formula & theory & remark & result \\
\hline
the reaction Ni(Cp)* → Ni* + (Cp)* on Si-terminated NiSi2(111) & r2SCAN+rVV10//rev-vdW-DF2 & the same calculation in rev-vdW-DF2 missed its lab check & activation energy (E$_a$) relative to the adsorbed reactant state 0.62 eV \\
elementary step CH$_3$C(CH$_2$)CH$_3$* + * → CH$_3$C(CH)CH$_3$* + H* on Rh(111) & rev-vdW-DF2 & this method missed its lab check & activation energy (E$_a$) relative to the adsorbed reactant state 0.40 eV; transition-state energy relative to the gas-phase reactant -0.89 eV \\